{"compound": "In1 La7", "space_group": "Fm-3m, no. 225", "system": "In-site Pb, 1 in every 4 substituted", "method": "r²SCAN", "ΔE_sub [eV]": -0.30}
{"compound": "Ge1 Pd5(110)", "space_group": "C2/m, no. 12", "system": "13.3 Å thick film", "method": "r²SCAN", "work function [eV]": 5.00}
{"compound": "Cl2 H1 Na1", "space_group": "Pnnm, no. 58", "method": "HSE06", "lattice parameter a [angstrom]": 5.887, "cell parameter along the b axis [angstrom]": 6.944, "lattice parameter c [angstrom]": 4.208, "volumetric mass density [g/cm^3]": 1.832, "nearest-neighbor distance averaged over all atoms [angstrom]": 1.872, "mean shortest distance from Cl to any other atom [angstrom]": 1.549}
{"compound": "Au4 Ti1(100)", "space_group": "I4/m, no. 87", "system": "9.7 Å thick film", "method": "r²SCAN", "calculated band gap [eV]": 0.00}